crystal	case	method	energy relative to the unstrained cell [meV/atom]	mean in-plane stress, positive in tension [GPa]
stannite-type CZTS	+1.5% biaxial strain in the (110) plane	PET-OMat-S (machine-learned potential)	3.585	1.852